Relaxed structures from a DFT study of the aqueous oxidation of the Si-H bond of Si(SiH3)3-H (a cluster model of silicon) by HO2⁻; 6 further explicit waters

They can include metastable forms and fragments. Learned potentials proposed many of the starting structures.

The reactants' complex (23 H, 8 O and 4 Si atoms, charge -1, singlet), relaxed in B3LYP-D4 in a continuum of water:
35
pbc="F F F"
Si -0.91 2.425 -1.949
Si -0.245 0.207 -1.586
Si 1.72 -0.224 -2.788
Si -1.928 -1.282 -2.253
H 0.035 0.01 -0.146
O -0.753 -0.071 3.723
O -0.587 -0.056 2.27
O 1.962 -0.784 1.838
O 2.728 1.726 0.765
O -3 0.638 1.364
O 0.254 2.397 1.712
O -1.148 -2.562 1.33
O 1.496 -2.999 0.341
H -1.238 2.62 -3.387
H 0.183 3.367 -1.592
H -2.112 2.769 -1.146
H 2.799 0.718 -2.384
H 2.195 -1.612 -2.531
H 1.487 -0.072 -4.248
H -2.311 -1.013 -3.665
H -1.462 -2.69 -2.157
H -3.139 -1.125 -1.403
H -0.923 -1.01 3.912
H 2.344 0.008 1.403
H 1.014 -0.518 2.021
H 1.839 2.053 1.061
H 2.719 1.803 -0.2
H -3.229 -0.026 0.699
H -2.094 0.365 1.691
H -0.088 1.484 1.959
H 0.294 2.891 2.544
H -0.973 -1.647 1.67
H -0.296 -2.818 0.919
H 1.619 -2.81 -0.601
H 1.749 -2.161 0.812

The products' complex (23 H, 8 O and 4 Si atoms, charge -1, singlet), relaxed in B3LYP-D4 in a continuum of water:
35
pbc="F F F"
Si 2.694 1.051 -2.501
Si 0.998 -0.489 -1.927
Si -0.489 -0.556 -3.759
Si 2.038 -2.607 -1.843
H 0.879 0.469 2.764
O 0.258 -0.104 -0.539
O -0.267 -1.903 1.361
O 0.533 -0.142 3.454
O -1.394 2.596 1.518
O -2.901 -1.074 1.723
O 1.167 1.501 1.295
O -2.252 0.755 -0.371
O -2.083 0.922 3.547
H 3.746 1.127 -1.447
H 3.364 0.669 -3.776
H 2.152 2.429 -2.677
H -1.14 0.764 -3.995
H 0.225 -0.932 -5.012
H -1.578 -1.552 -3.549
H 3.057 -2.676 -0.757
H 2.731 -2.916 -3.126
H 1.056 -3.701 -1.592
H 0.064 -1.424 2.153
H -0.367 0.203 3.636
H -1.889 1.63 2.876
H -0.435 2.379 1.478
H -1.776 2.034 0.799
H -2.757 -0.415 2.436
H -2.004 -1.469 1.593
H 0.888 0.889 0.536
H -0.057 -1.275 0.612
H -1.313 0.431 -0.5
H -2.622 0.118 0.278
H 2.005 1.904 1.028
H -2.535 1.362 4.282

An intermediate (23 H, 8 O and 4 Si atoms, charge -1, singlet), relaxed in B3LYP-D4 in a continuum of water:
35
pbc="F F F"
Si -1.219 -2.754 0.731
Si -1.169 -0.556 1.553
Si -2.777 -1.176 3.346
Si 0.464 -0.039 3.152
H -2.113 0.504 1.067
O -0.128 0.113 0.066
O 1.136 -0.591 -0.082
O 2.923 1.519 -0.412
O -1.304 -0.073 -2.413
O -0.145 2.437 -2.949
O 1.256 -1.223 -2.75
O 0.372 2.746 -0.209
O 2.369 1.227 -3.167
H -0.574 -3.669 1.717
H -0.565 -3 -0.585
H -2.63 -3.225 0.595
H -2.491 -2.425 4.131
H -4.169 -1.398 2.824
H -2.968 -0.131 4.411
H 0.654 -1.194 4.078
H 0.001 1.099 3.999
H 1.813 0.34 2.642
H 2.4 0.707 -0.219
H 2.683 1.366 -2.244
H 2.262 2.223 -0.262
H -1 0.007 -1.476
H -0.601 -0.628 -2.801
H -0.637 1.587 -2.865
H -0.012 2.707 -2.013
H 1.8 -1.964 -3.057
H 1.11 -0.915 -1.02
H 0.144 1.793 -0.026
H -0.136 3.268 0.43
H 1.744 -0.394 -3.001
H 1.508 1.71 -3.189
